Computed values

| crystal | system | method | TS bond length of the new H-F bond [Å] | TS bond length of the new W-O bond [Å] | TS bond length of the scissile O-H bond [Å] | TS bond length of the scissile W-F bond [Å] |
|---|---|---|---|---|---|---|
| OH-terminated α-cristobalite SiO<sub>2</sub>(101) with 4.9 OH nm⁻² as single silanols | reaction O-WF3(OH)2* + H2O → O-WF2(OH)3* + HF (co-reactant's ligand exchange; following O-H* + WF6 → O-WF5* + HF and then O-WF5* + H2O → O-WF4(OH)* + HF and then O-WF4(OH)* + H2O → O-WF3(OH)2* + HF; the grafted W is bonded to one O of the surface), 1.63 nm² cell | r²SCAN+rVV10 | 1.40 | 2.19 | 1.03 | 2.77 |